Q: What does PBEsol give for GaAl₄N₂Sb₃ [I4̄m2, no. 119]?
A: The E_form is -0.18 eV/atom.

Task: estimate the r2SCAN result for CuCd₂Zn₃O₆ [R3, no. 146] (remark: doubtful: the run may have ended in a false, metastable or unconverged electronic or spin state; without LO-TO splitting).
Answer: highest-frequency Γ mode without LO–TO splitting 782 1/cm

Task: estimate the LDA result for SnVS₄ [P2/m, no. 10].
Answer: electronic density of states near the Fermi level (within about 0.2 eV) 0.521 states/eV per atom, spin polarization ratio near the Fermi energy 35.91 % and largest atomic spin magnetic moment 0.600 μB

Task: estimate the HSE06 result for MgSiO3 [Ibam] (+1.12% shear strain between [001] and [010]).
Answer: lowest optical phonon frequency at Γ (imaginary shown as negative) 29.39 1/cm

Q: What does r2SCAN50 give for ZrSn2S4Se2 [Cm] (+0.75% biaxial strain in the (010) plane)?
A: The calculated Eg is 3.31 eV.

Task: estimate the PET-OMAD-S (machine-learned potential) result for Sc4AsTe3 [Cmmm].
Answer: mean atomic volume 23.2 Å³/atom

Task: estimate the PET-OMAD-S (machine-learned potential) result for ZrAgGa₂ [P4/mmm, no. 123] ((001) biaxial strain, ε = -1.5%).
Answer: lowest optical phonon frequency at Γ (imaginary shown as negative) 81.29 1/cm

Q: What does PBEsol give for Cs₂KInCl₆ [R3̄, no. 148] (remark: doubtful: the cell and its end members may not have kept one structure)?
A: The mixing enthalpy with respect to R3̄ K₃InCl₆ and R3̄ Cs₃InCl₆ is -21.08 meV atom⁻¹.